According to DFT (r2SCAN), tetragonal Ge2Pd2Y in No. 139 has a formation energy of -0.84 eV per atom.
At the DFT (r2SCAN) level, trigonal BaKP2Pt2 in No. 164 shows a formation energy of -0.89 eV per atom.
According to DFT (r2SCAN), Os2Rh in Cmcm has a formation energy of 0.01 eV per atom.
According to r2SCAN+rVV10, rhombohedral Cs2GaI6Sc in No. 148 has a formation energy of -1.37 eV per atom.
At the DFT (r2SCAN) level, trigonal FLa2NSe in No. 156 shows a formation energy of -2.71 eV per atom.
At the DFT (r2SCAN) level, orthorhombic GeIrMo in No. 62 shows a formation energy of -0.17 eV per atom.
According to r2SCAN+rVV10, orthorhombic Ca4In3N3Sr2 in No. 63 has a formation energy of -0.82 eV per atom.
According to r2SCAN+rVV10, tetragonal CdPb4Te5 in No. 87 has a formation energy of -0.46 eV per atom.
At the DFT (r2SCAN) level, hexagonal MoN2 in No. 194 shows a formation energy of -0.39 eV per atom.
At the hybrid DFT (HSE06) level, CsVTeO6 in Ima2 shows a formation energy of -1.73 eV per atom.
According to DFT (r2SCAN), YInSb2O8 in P2 has a formation energy of -2.15 eV per atom.
At the DFT (PBEsol) level, hexagonal BaPbSn4 in No. 191 shows a formation energy of -0.36 eV per atom.